Q: What does CCSD(T)//ωB97X-D3(BJ) give for the gas-phase dissociative ionization e⁻ + HfMeF2 → HfMeF + F⁺ + 2 e⁻ (remark: not checked against measurements; the spin-orbit correction may lower a closed shell slightly too much)?
A: The thermochemical threshold energy at 0 K is 24.01 eV.

Q: What does r2SCAN+rVV10 give for the reaction Hf-O + HBr → Hf-Br + H-O of one molecule with one Hf-O bond in amorphous HfO2 (at one 1.92 Å bond picked for a low transition state, with the attacked Hf bonded to 7 O, and the leaving O to 2 Hf at an angle of 113° to the bond, before the molecule comes) (remark: a learned potential made the glass)?
A: The Bader charge of the attacked Hf is 2.59 e and the Bader charge of the leaving O is -1.23 e.

Task: estimate the RPBE//rev-vdW-DF2 result for the reaction Mo(Cp)* → Mo* + (Cp)* on Mo(111) (remark: this method puts whole depositions too far uphill).
Answer: reaction energy (each species adsorbed separately) 0.70 eV

Task: estimate the PBEsol (partly with r2SCAN force constants) + T-matrix and Boltzmann transport result for a cadmium substitutional on magnesium in rock-salt MgO (with 1 × 10²⁰ cm⁻³ of charge-neutral defects) (remark: the same calculation in r2SCAN missed its lab check).
Answer: mean phonon-defect scattering rate from the force-constant change alone (2 THz) 0.099 ns⁻¹, mean phonon-defect scattering rate from the force-constant change alone (3 THz) 0.54 ns⁻¹, mean phonon-defect scattering rate from the force-constant change alone (4 THz) 1.8 ns⁻¹, mean phonon-defect scattering rate from the force-constant change alone (6 THz) 11 ns⁻¹, mean phonon-defect scattering rate from the force-constant change alone (8 THz) 48 ns⁻¹ and mean phonon-defect scattering rate from the force-constant change alone (12 THz) 120 ns⁻¹

Q: What does harmonic transition-state theory on r2SCAN+rVV10//rev-vdW-DF2 give for the reaction N2H4* → NH2NH* + H* on Rh(111) precovered with 4.0 NH per nm² (1.01 nm² cell) (remark: the same calculation in rev-vdW-DF2 missed its lab check on clean surfaces' barriers; any barrier to entering the layer is left out; the slab's lower magnetic state isn't used)?
A: The log10 of the reaction probability per collision from the gas (300 °C, if the layer doesn't block it) is 0.0.

Q: What does scalar-relativistic MP2 give for the zirconium–tin neutral-atom pair in isolation (lowest-lying state found, central collision (b = 0), energy in the centre-of-mass frame) (remark: not checked against measurements)?
A: The distance of closest approach (at 1 eV) is 2.073 Å, the distance of closest approach (at 30 eV) is 1.513 Å, the distance of closest approach (at 100 eV) is 1.210 Å, the distance of closest approach (at 300 eV) is 0.942 Å and the distance of closest approach (at 1000 eV) is 0.699 Å.

Q: What does LAK give for Nb3B3C (space group Cmcm) (r2SCAN structure, axes c < a < b)?
A: The product ρλ of resistivity and mean free path (constant mean free path, along a) is 12.5 ×10⁻¹⁶ Ω m², the product ρλ of resistivity and mean free path (constant mean free path, along b) is 39.5 ×10⁻¹⁶ Ω m², the product ρλ of resistivity and mean free path (constant mean free path, along c) is 13.6 ×10⁻¹⁶ Ω m² and the product ρλ of resistivity and mean free path (constant mean free path, from the conductivity's mean over directions) is 16.8 ×10⁻¹⁶ Ω m².

Q: What does ωB97M-V//ωB97X-D3(BJ) give for gaseous AlCl3(py) (name: trichloro(pyridine)aluminium)?
A: The C 2p share of the extra electron's orbital in the relaxed anion is 74 %, the N 2p share of the extra electron's orbital in the relaxed anion is 22 % and the root-mean-square radius of the extra electron's orbital in the relaxed anion is 2.0 Å.

Task: estimate the r2SCAN+rVV10 result for the band of the bend of OH bonded to two Al (the higher in wavenumber of 2 such; 21 modes per cell) on hydroxylated alpha-Al2O3 (0001) carrying 15.3 × 10¹⁴ bridging OH/cm² (supercell cross-section 1.4 nm²) (remark: not checked against measurements).
Answer: infrared intensity (per cell, field normal to the surface) 240 km/mol

Task: estimate the HSE06 on r2SCAN geometries result for an O atom (of a hydroxyl; neighbours In at 2.19 Å (which has 6 O), In at 2.23 Å (6 O), In at 2.40 Å (5 O); H at 0.980 Å; 0.98 Å from the defect) at interstitial H (charge +1; as a hydroxyl; nearest metals In at 2.6 Å, In at 2.6 Å, In at 2.9 Å, In at 3.2 Å and Ga at 3.4 Å) in amorphous In-Ga oxide (In:Ga = 2:1) (remark: such values missed their lab check; a learned potential made the glass).
Answer: quadrupole coupling C_Q of ¹⁷O -5.84 MHz and field-gradient asymmetry η 0.51

Task: estimate the DD-r2SCAN result for a boron-vacancy complex in Si-I (ground-state structure at each charge state q).
Answer: transition level above valence band (+1/0) 0.21 eV, pressure coefficient of the transition level's height above the valence band (+1/0) -31 meV/GPa and pressure coefficient of the transition level's depth below the conduction band (+1/0) 14 meV/GPa

Q: What does HSE06 on r2SCAN geometries give for a Zn atom (bonded to 4 O at 1.89 to 2.09 Å) in amorphous InGaZnO4 of low density (4.75 g/cm³) (defect-free, quenched sample 1) (remark: such values missed their lab check; a learned potential made the glass)?
A: The quadrupole coupling C_Q of ⁶⁷Zn is 26.4 MHz.

Task: estimate the r2SCAN result for RuAl6 (space group Cmcm, no. 63) (r²SCAN meta-GGA geometry, axes labelled c, a, b from longest to shortest).
Answer: mean Fermi velocity 5.69 ×10⁵ m/s

Q: What does scalar-relativistic r2SCAN give for the magnesium–zinc neutral-atom pair in isolation (lowest-lying state found, unrestricted orbitals)?
A: The net number of unpaired spins (0.2 Å apart) is 0.00, the net number of unpaired spins (0.25 Å apart) is 2, the net number of unpaired spins (0.3 Å apart) is 2, the net number of unpaired spins (0.35 Å apart) is 2, the net number of unpaired spins (0.4 Å apart) is 2 and the net number of unpaired spins (0.45 Å apart) is 2.

Task: estimate the rev-vdW-DF2 result for CH3 loss from Si(CH3)2(OC(CF3)(CHC(CF3)(O)))* to give Si(CH3)(OC(CF3)(CHC(CF3)(O)))* and CH3* on Ru(0001) (remark: not checked against measurements).
Answer: reaction energy (each species adsorbed separately) -0.44 eV

Task: estimate the ωB97X-D3(BJ) result for gaseous SeO2(OH)2⁺ (doublet, cation of: dihydroxodioxoselenium).
Answer: zero-point energy 0.924 eV, lowest harmonic wavenumber 131 cm-1 and highest harmonic wavenumber 3686 cm-1